Simulation summary

CoGeTeO6 (P-31c, No. 163), T = 300 K | r2SCAN+U | phonon thermal conductivity along the a axis: 15 W/m-K | b-axis lattice thermal conductivity: 15 W/m-K | lattice thermal conductivity along the c axis: 9.3 W/m-K